- C-type Y2O3, substitutional Cu on the Y site, on the 8a site with 6 O neighbours at a mean 2.28 Å: HSE (remark: this method missed its lab check on levels) zero-phonon line for hole capture in charge state -2 3.35 eV, Franck–Condon shift for hole capture at charge -2 1.74 eV, mean phonon energy E_ph for capture of a hole by the -2 charge state 39 meV, ΔE_b (classical, nonradiative hole capture, q = -2) 0.37 eV, PL band maximum ħω_max for radiative capture of a VBM hole in charge state -2 1.60 eV, PL band width W(300 K) for hole capture by the -2 state 0.77 eV
- rutile TiO2 codoped with 1 Al_Ti and 1 Ta_Ti per 8 f.u., lowest arrangement found, (110) film at -2% biaxial strain, space group Cm, the ideal rutile cell's axes a ≤ b, single domain at 0 K and fixed strain: DFT-LDA (remark: the same calculation in r2SCAN+rVV10 missed its lab check; for one orientation of the dopants; the cell is polar, so this may be a frozen ferroelectric's response; undoped rutile TiO2 comes out much too soft) average static dielectric constant 62.2, static k value in the film thickness direction 94.4, static dielectric tensor component ε_aa 66.1, ε_b(0) 66.1, static ε_r along c 54.4
- cyclo[C(CH2CH3)(O)CHCHCHCHCH]_ad + O_ad → cyclo[C(CH2CH3)(O)CCHCHCHCH]_ad + OH_ad on the (321) surface of Mo: rev-vdW-DF2 (remark: not checked against measurements) energy change of the surface reaction, each species adsorbed on its own 0.47 eV
- α-AlF3, substitutional C on the F site: r2SCAN with HSE06 band edges (remark: a further charge may be stable) maximum stable charge state 3 e
- otherwise H-covered Ge(001)-2×1, reaction H2O(g) → OH* + H* (dissociative adsorption) at the two atoms of one dimer (bare Ge and bare Ge), 2.56 nm² cell: transition-state theory on rev-vdW-DF2//r2SCAN+rVV10 (remark: r2SCAN+rVV10 missed its lab check on barriers) log10 r (r in s⁻¹ per free site), from the gas phase at 1 Torr and 300 °C 0.3, log10 r (r in s⁻¹ per free site), from the gas phase at 1 Torr and 400 °C 0.6, log10 r (r in s⁻¹ per free site), from the gas phase at 1 Torr and 500 °C 0.8, log₁₀ of the first-order rate constant for reaction from the adsorbed state, in s⁻¹, at 300 °C 6.6, log₁₀ of the first-order rate constant for reaction from the adsorbed state, in s⁻¹, at 400 °C 7.4, log₁₀ of the first-order rate constant for reaction from the adsorbed state, in s⁻¹, at 500 °C 7.9
- amorphous In-Ga-Zn oxide (In:Ga:Zn = 1:1:2), Ga atom (bonded to 4 O; 3.05 Å from the defect) at an O vacancy (charge +2; the missing O was bonded to 1 In and 2 Ga; nearest metals In at 2.2 Å, Ga at 3.0 Å, Ga at 3.0 Å, Zn at 3.1 Å and Ga at 3.4 Å): r²SCAN (remark: not checked against measurements; a learned potential made the glass; without the cell's charged background, about 0.2 eV higher per unit of positive charge; with the core hole its sign may differ) initial-state Ga 1s core-level binding energy shift relative to the Ga average in the defect-free film 0.60 eV, Ga 1s binding energy shift without final-state effects, relative to the same atom in the absence of the defect 0.47 eV
- the reaction RhCl(CO)* → RhCl* + CO* on Rh(111) precovered with 6.0 N per nm², 1.01 nm² cell: r2SCAN+rVV10//rev-vdW-DF2 (remark: the same calculation in rev-vdW-DF2 missed its lab check on clean surfaces' barriers; the layer has a lower arrangement that the search missed; the barrier may be too high, as the path starts above the reactants' lowest state; the layer rearranges into a higher form than its reference, and a lower one may exist; the slab's lower magnetic state isn't used) E_a from the adsorbed reactant 0.65 eV, activation energy of the reverse reaction from the separately adsorbed products 0.75 eV, difference in gas-referenced transition-state energy between the covered and clean surfaces (covered − clean) 0.98 eV
- the reaction RuF* → Ru* + F* on Ru(0001) precovered with 5.9 I per nm², 1.02 nm² cell: r2SCAN+rVV10//rev-vdW-DF2 (remark: this method puts whole depositions too far uphill) energy change of the surface reaction, each species adsorbed on its own 0.05 eV